First-principles data

* CaCr2O4 (Pnma): r2SCAN+U mean on site force constant (Ca) 164 N/m, mean on site force constant (Cr) 351 N/m, mean on site force constant (O) 221 N/m
* Ca₂SrS₃ (P3̄m1): DFT (r2SCAN) mean on site force constant (Sr) 95 N/m, mean on site force constant (Ca) 83 N/m, mean on site force constant (S) 88 N/m
* MoTeSe (R3m): r2SCAN+rVV10 mean on site force constant (Mo) 299 N/m, mean on site force constant (Te) 172 N/m, mean on site force constant (Se) 174 N/m
* AgPt2Se3 (P-3m1): DFT (r2SCAN) mean on site force constant (Ag) 48 N/m, mean on site force constant (Pt) 240 N/m, mean on site force constant (Se) 156 N/m
* MnP-type molybdenum monoarsenide: DFT (r2SCAN) mean on site force constant (Mo) 212 N/m, mean on site force constant (As) 196 N/m
* AgGaCr4S8 (F-43m): DFT (r2SCAN) mean on site force constant (Ag) 84 N/m, mean on site force constant (Ga) 147 N/m, mean on site force constant (Cr) 191 N/m, mean on site force constant (S) 157 N/m
* ZnTi(SO4)3 (R3c): DFT (r2SCAN) mean on site force constant (Zn) 132 N/m, mean on site force constant (Ti) 381 N/m, mean on site force constant (S) 1221 N/m, mean on site force constant (O) 375 N/m
* AgNaCs₂F₆ (Fm3̄m): DFT (r2SCAN) mean on site force constant (Cs) 46 N/m, mean on site force constant (Na) 45 N/m, mean on site force constant (Ag) 349 N/m, mean on site force constant (F) 75 N/m